PtIn<sub>2</sub> (Fm-3m) / vdW-DF3-opt2 / D(E) averaged from about 0.4 eV below to about 0.4 eV above E<sub>F</sub> 0.425 states/eV per atom
CaNbB<sub>4</sub> (P6/mmm), (11-20) surface, t<sub>film</sub> = 9.3 Å / HSE06 (remark: doubtful: it includes the strain energy of another functional's geometry) / surface energy per unit area 2.63 J m⁻²
AuCuSn<sub>3</sub> (P-1), neutral copper on the gold site, 30-atom supercell, referenced to the pure elements / SevenNet-0 (machine-learned potential) / energy of formation 0.59 eV
Cs3KRb2S6 (Imm2) / r2SCAN (remark: doubtful) / harmonic average of the effective mass of holes over crystal directions 3.140 mₑ
PtNiF<sub>2</sub> (R-3m) / PET-OMat-S (machine-learned potential) / polycrystalline shear modulus in the Voigt-Reuss-Hill approximation 16.98 GPa / Young's modulus (Voigt–Reuss–Hill average) 43.59 GPa / elastic constant C<sub>11</sub> 153.8 GPa / elastic constant C<sub>12</sub> 56.97 GPa / elastic constant C<sub>13</sub> -1.66 GPa / elastic constant C<sub>33</sub> 23.20 GPa
HfNi<sub>4</sub>Al<sub>3</sub> (P4/mmm), cadmium incorporated on the aluminum sublattice (site 3 of 3), 1 in every 12 substituted / PBEsol / ΔE<sub>sub</sub> 1.39 eV
ZrTa<sub>2</sub>AlC<sub>2</sub> (P6<sub>3</sub>/mmc), neutral zirconium on the aluminum site, 48-atom supercell, referenced to the pure elements / HSE06 (remark: doubtful: it includes the strain energy of another functional's geometry) / energy of formation 0.98 eV
V<sub>2</sub>Co<sub>2</sub>Au (P4/mbm), neutral cobalt on the gold site, 30-atom supercell / r2SCAN (remark: doubtful) / mean outward relaxation of the nearest neighbours around the defect -0.056 angstrom / largest host-atom relaxation distance 0.096 angstrom
ScZnGaO<sub>4</sub> (R3m) / HSE06 / computed largest spacing between adjacent energy levels near the Fermi level 4.167 eV / computed ε(lowest unoccupied) − ε(highest occupied) 4.167 eV
Ca2Pt3AlSi4 (C222), Pd substituting for Pt (4-fold site), 1 in 9 / PBEsol / unit-cell edge length a 5.776 angstrom / lattice constant b 5.796 angstrom / lattice parameter c 10.33 angstrom / mean dopant–neighbour distance over the 4 closest atoms 2.552 angstrom / volume change per atom 0.200 %
SrCaO2 (P4/mmm), (110) surface, 7.4 Å film / r2SCAN / surface energy per unit area 0.63 J m⁻²
Fe<sub>4</sub>PtNi<sub>3</sub> (Pmma) / HSE06 / maximum atom-resolved spin moment 3.283 Bohr magnetons
Hf4Zr4Ir4CoNi3 (P-43m) / r2SCAN / D(E) averaged from about 0.4 eV below to about 0.4 eV above E<sub>F</sub> 0.748 states/eV per atom / spin polarization near E<sub>F</sub> 2.04 % / maximum atom-resolved spin moment 1.750 Bohr magnetons / ΔH<sub>mix</sub> relative to HfZrIrCo (F-43m) and HfZrIrNi (F-43m) 1.160 meV per atom
platinum sesquisulfide (C2/m), boron incorporated on the sulfur sublattice (site 3 of 3), 1 in every 18 substituted / GAM (remark: doubtful: it includes the strain energy of another functional's geometry) / ΔE<sub>sub</sub> 0.11 eV
InGaSe<sub>3</sub> (Cc) / HSE06 / closest atom–atom distance 2.345 angstrom
ZrSn<sub>2</sub>Se<sub>6</sub> (P-3m1), neutral tin on the zirconium site, 36-atom supercell, referenced to the pure elements / OFR2 (remark: doubtful: it includes the strain energy of another functional's geometry) / energy of formation 3.70 eV